Pm-3m CsHgF3(110) on F-43m GaN(110) by r2SCAN+rVV10 with HSE06 band edges → VBM of CsHgF3 relative to GaN -1.78 eV, CBM of CsHgF3 relative to GaN -2.45 eV
cubic BN (110) on SrN2O6 (110) by r2SCAN+rVV10 → ideal work of separation (W_sep) 0.68 J m-2, minimum atom–atom distance between film and substrate 1.50 angstrom, interface dipole 1.51 eV
crystalline Re3W/amorphous ZrO2 by r²SCAN (remark: a learned potential made the glass) → vacuum WF of the gate electrode with the dielectric removed 4.938 eV, work per unit area to separate the interface without relaxation 2.854 J m-2
HfGeTe4 (010)/Ba3As2O8 (01-12) interface by r2SCAN+rVV10 with HSE06 band edges → VBM of HfGeTe4 relative to Ba3As2O8 2.88 eV, CBM of HfGeTe4 relative to Ba3As2O8 -2.74 eV